First-principles data

cubic AgCaH6Rh [F-43m] | DFT (r2SCAN) | E_form: -0.37 eV atom⁻¹